Computed values

[r2SCAN+rVV10] CuLa2NaS4 in Cmcm: valence-band separation E_v1 − E_v2 = 0.00 eV
[r2SCAN+rVV10] CdAgKSe2 in Cmme: valence-band separation E_v1 − E_v2 = 0.45 eV